Simulation summary

| Crystal | Theory | Remark | Result |
|---|---|---|---|
| the reaction Ti(C2H5)CpCl2* + H* → TiCpCl2* + C2H6* on Al-terminated γ-TiAl(110) | rev-vdW-DF2 | the barrier may be far too high, as the path may not begin at the reactant's lowest pose | Ti-C bond length in the transition state (breaking bond) 2.40 Å; C-H bond length in the transition state (forming bond) 1.67 Å; magnitude of the imaginary frequency at the transition state in the rigid-slab approximation 651 1/cm; net charge on the adsorbate at the saddle point (Bader partitioning) -1.26 e; zero-point vibrational energy correction to the forward reaction barrier 0.06 eV |
| reaction Ti(CH2)* → Ti* + CH2* on Si-terminated C49-TiSi2(021) (axes a < c < b) | rev-vdW-DF2 | the saddle has no imaginary mode on a rigid slab; an earlier saddle may be higher | Ti-C bond length in the transition state (breaking bond) 2.96 Å; net charge on the adsorbate at the saddle point (Bader partitioning) -0.08 e; zero-point vibrational energy correction to the forward reaction barrier 0.01 eV |
| reaction of adsorbed Ti(CH₃)I₃ with adsorbed H to form adsorbed TiI₃ and adsorbed CH₄ on the Al-terminated (110) facet of Al₃Ti | rev-vdW-DF2 | a lower path, on which other bonds change too, may exist | Ti-C bond length in the transition state (breaking bond) 2.33 Å; C-H bond length in the transition state (forming bond) 1.56 Å; magnitude of the imaginary frequency at the transition state in the rigid-slab approximation 931 1/cm; net charge on the adsorbate at the saddle point (Bader partitioning) -1.45 e; zero-point vibrational energy correction to the forward reaction barrier -0.02 eV |